First-principles data

formula	space group	system	theory	electronic DOS in a window of about ±0.4 eV centered on the Fermi energy [states/eV per atom]
As3B4In4P2Sb3	Fmm2	-	MS-PBEl	0.072
Ca2Cu2Sr	P4/mbm	potassium substitutional on strontium, 1 in 6	DFT-r2SCAN	0.669